{"compound": "LaPd2Ge2", "space_group": "I4/mmm", "method": "PBEsol", "density of states within about 0.2 eV of the Fermi level [states/eV per atom]": 0.554, "shear modulus (Hill average) [GPa]": 43.20, "Young's modulus (Hill average) [GPa]": 115.6, "elastic constant C11 [GPa]": 179.9, "elastic constant C12 [GPa]": 67.88, "elastic constant C13 [GPa]": 99.89}
{"compound": "ordered MoAs0.5Sb0.5", "space_group": "P-6m2", "method": "PBEsol+SOC", "density of states within about 0.2 eV of the Fermi level [states/eV per atom]": 0.561, "mean Fermi velocity [10⁵ m/s]": 4.713}
{"compound": "alpha-nickel monosulfide", "system": "at 5 GPa", "method": "r2SCAN", "density of states within about 0.2 eV of the Fermi level [states/eV per atom]": 0.607, "mean Fermi velocity [10⁵ m/s]": 3.589, "Drude plasma energy (mean over directions) [eV]": 4.530, "Drude plasma energy (in the basal plane) [eV]": 3.858, "Drude plasma energy (along c) [eV]": 5.638, "resistivity times mean free path, ρλ (mean over directions) [10⁻¹⁶ Ω m²]": 11.27}
{"compound": "TiCuAl2", "space_group": "P4/mmm", "method": "PBEsol", "density of states within about 0.2 eV of the Fermi level [states/eV per atom]": 0.455, "mean Fermi velocity [10⁵ m/s]": 4.613, "shear modulus (Hill average) [GPa]": 81.29, "Young's modulus (Hill average) [GPa]": 200.8, "elastic constant C11 [GPa]": 214.3, "elastic constant C12 [GPa]": 79.57}
{"compound": "A15 trivanadium silicide", "method": "LAK", "density of states within about 0.2 eV of the Fermi level [states/eV per atom]": 1.333}
{"compound": "VMoN2", "space_group": "P-6m2", "method": "PBE", "density of states within about 0.2 eV of the Fermi level [states/eV per atom]": 0.546}
{"compound": "D022 titanium trialuminide", "space_group": "I4/mmm", "system": "+1.5% biaxial strain in the (001) plane, other dimensions held", "method": "PBEsol", "density of states within about 0.2 eV of the Fermi level [states/eV per atom]": 0.466, "mean Fermi velocity [10⁵ m/s]": 4.379, "Drude plasma energy (mean over directions) [eV]": 4.136, "Drude plasma energy (in the basal plane) [eV]": 4.238, "Drude plasma energy (along c) [eV]": 3.923, "resistivity times mean free path, ρλ (mean over directions) [10⁻¹⁶ Ω m²]": 14.46}
{"compound": "strontium disilicide (SrSi2)", "space_group": "R-3m", "method": "PBEsol", "density of states within about 0.2 eV of the Fermi level [states/eV per atom]": 0.227, "mean Fermi velocity [10⁵ m/s]": 4.444, "shear modulus (Hill average) [GPa]": 43.01, "Young's modulus (Hill average) [GPa]": 104.2, "elastic constant C11 [GPa]": 119.4, "elastic constant C12 [GPa]": 38.15}